Simulation summary

## monoclinic GaCuTeSe [Cc], 600 K
r2SCAN+rVV10 results
frequency below which heat is carried in 100 nm grains (50%): 45 cm-1
frequency below which heat is carried in 100 nm grains (90%): 97 cm-1

## Mg3MnSe4 [Pmn21], at 300 K
r2SCAN+rVV10 results
frequency below which heat is carried in 100 nm grains (50%): 62 cm-1
frequency below which heat is carried in 100 nm grains (90%): 113 cm-1

## tetragonal Pt4Zr2HfSb4 [I-42m], 600 K
r²SCAN results
frequency below which heat is carried in 100 nm grains (50%): 53 cm-1
frequency below which heat is carried in 100 nm grains (90%): 130 cm-1

## monoclinic Sr2CN2Cl2 [C2/m], 300 K
r²SCAN results
frequency below which heat is carried in 100 nm grains (50%): 71 cm-1
frequency below which heat is carried in 100 nm grains (90%): 145 cm-1